Calculated properties

The In(Zn)–Li(Zn) pair in zincite (zinc(II) oxide) (charge 0, atom: Li with 4 O at 1.94 to 2.00 Å, part of the defect) was studied in HSE06 ΔSCF on r²SCAN geometries (remark: such values missed their lab check, which had only other elements), where its Li 1s binding energy minus that of lithium substituting for zinc in charge state -1 equals 0.50 eV. The C(O)–Li(i) pair in m-hafnia (charge -1, on the O site with 4 Hf at 2.14 to 2.25 Å, atom: Li with 4 O at 1.84 to 2.13 Å, 1 C at 2.13 Å and 3 Hf at 2.40 to 2.83 Å, part of the defect) was studied in HSE06 ΔSCF on r²SCAN geometries (remark: such values missed their lab check, which had only other elements), where its Li 1s binding energy minus that of lithium substituting for hafnium in charge state -3 equals -0.16 eV. Within HSE06 ΔSCF on r²SCAN geometries, the Ga(Ge)–Li(i) pair in diamond-cubic germanium (Fd-3m) (at the measured lattice, charge 0, atom: Li with 1 Ga at 2.49 Å and 9 Ge at 2.56 to 2.89 Å, part of the defect) (remark: such values missed their lab check, which had only other elements; one k-point can split like atoms by about 0.3 eV) is found to have a Li 1s BE shift referenced to the Li_i defect with charge +1 of -0.37 eV.